Rb2MnHgCl6 in R-3, #148, neutral missing Rb atom (V_Rb), calculated in a cell of 30 atoms by r²SCAN+rVV10 (remark: not the ground state) => net μ_spin per cell 14 μB, maximum local spin moment 4.374 μB